First-principles data

Compound	Symmetry	System	Theory	Remark	Theoretical band gap [eV]	experiment
K2Zn5As4 (potassium zinc arsenide)	Cmcm, orthorhombic	-	HSE06	-	1.1	-
La2H4Se	P-3m1, trigonal	-	DD-RSH-CAM with spin-orbit coupling	-	1.2	-
Rb2TiP2	Ibam	-	HSE06	-	1.1	-
CaGa2P2 (calcium gallium phosphide)	P63/mmc, hexagonal	start: r²SCAN	GW (G0W0@r2SCAN)	-	1.0	-
PbInTe2	R-3m	-	r2SCAN+rVV10	-	0.0	-
Ag3InF7 (silver indium fluoride)	C2/c, monoclinic	-	HSE06	-	1.7	-
In2V2O7	C2/m	-	HSE06	-	1.3	-
Al15YAs16S48	Cm, monoclinic	-	HSE06	-	1.8	-
MgB4 (magnesium tetraboride)	Pnma, orthorhombic	-	HSE06	-	0.7	-
MgPd5Te (magnesium palladium telluride)	P4/mmm, tetragonal	-	r²SCAN	-	0.0	-
Bi2Si3O9	P63/m	-	HSE06	-	5.3	-
La16SnSi11 (lanthanum tin silicide)	P-4, tetragonal	-	r²SCAN	-	0.0	-
Na3AgO2 (sodium silver oxide)	Ibam, orthorhombic	-	HSE06	-	2.3	-
CaAlO4B	Ccc2, orthorhombic	-	DD-r2SCANH	-	8.9	-
Sr2Ti3O8 (strontium titanium oxide)	C2/m, monoclinic	-	HSE06	-	4.5	-
Li12Pa3NbSe16 (lithium protactinium niobium selenide)	C2, monoclinic	-	HSE06	-	1.9	-
Au2InGaO4 (gold indium gallium oxide)	P-3m1, trigonal	-	HSE06	-	0.9	-
Sr2Ba4B36N	P4mm, tetragonal	spin polarisation off	r²SCAN	-	0.0	-
PrTh4N5	I4/m	-	r²SCAN	4f levels left out	0.0	-
ZrCd7Sb16 (zirconium cadmium antimonide)	C2, monoclinic	-	HSE06	-	0.0	-
SrGa2O4 (strontium gallate)	Pnma, orthorhombic	-	HSE06	-	4.7	SrGa2O4 (phase not stated): optical gap 4.7 eV (optical absorption)
RaBa5Ta36O96	C2	-	HSE06	-	3.8	-
Pb15MgO16 (lead magnesium oxide)	Cm, monoclinic	-	HSE06+D3	-	3.0	-
intermetallic Li4Ag7Cd	P-1, triclinic	-	r²SCAN	-	0.0	-